DFT results

compound  symmetry  system  functional  remark  result
S1 Zn1  F-43m  oxygen replacing sulfur at the intrinsic stacking fault on the (111) plane, charge state 0  PBEsol on r2SCAN geometries  not checked against measurements  segregation energy at the site closest to the fault plane (negative = bound) 0.004 eV; ΔE$_{seg}$ (most favorable site near the fault, negative = segregation favored) -0.004 eV
Ga in place of one Ni atom 1.4 Å below the Al-terminated NiAl(100) surface  -  -  rev-vdW-DF2  this method missed its lab check on pure metals; run without spin, though it may be magnetic; metastable, as the impurity lies over 1 eV lower away from the site; reference state: run without spin, though it may be magnetic  ΔE$_{seg}$ (this site minus the equivalent site at 4.3 Å depth) -0.19 eV
Ru  P6$_3$/mmc  Os substituting for Ru at the (10-11) coherent twin boundary  r²SCAN  not checked against measurements  ΔE$_{seg}$ (smaller-volume site in the fault plane, negative = segregation favored) 0.020 eV
Pt  Fm-3m  S substituting for Pt at the unstable stacking fault for 1/6[11-2] slip on (111)  r²SCAN  not checked against measurements; a lower structure may be missing  segregation energy at the site closest to the fault plane (negative = bound) -0.309 eV; Δγ per 1% of sites (dilute random solution estimate) -20.0 mJ/m²